{"compound": "Bi2Sn2O5", "space_group": "P21", "method": "r2SCAN+rVV10", "enthalpy of formation [eV per atom]": -1.49}
{"compound": "BaSi6N8", "space_group": "Imm2", "method": "r2SCAN+rVV10", "G-modulus [GPa]": 115, "Young's modulus [GPa]": 283}
{"compound": "copper germanium telluride", "space_group": "Imm2", "method": "r2SCAN+rVV10", "atomic volume [Å³/atom]": 26.4}
{"compound": "Co5Pd8S14", "space_group": "C222", "method": "r²SCAN", "G-modulus [GPa]": 20, "Young's modulus [GPa]": 55}
{"compound": "Cu4CrTiO6", "space_group": "Cm", "method": "r2SCAN+U", "atomic volume [Å³/atom]": 11.5}
{"compound": "ScGaO2", "space_group": "P-3m1", "method": "r²SCAN", "net spin moment [Bohr magnetons per atom]": 0.00}
{"compound": "divanadium phosphide(1 0 1) surface", "space_group": "Pnma", "method": "r²SCAN", "work function [eV]": 4.25}
{"compound": "CoSbF6", "space_group": "P-1", "method": "r2SCAN+U+rVV10", "enthalpy of formation [eV per atom]": -2.31}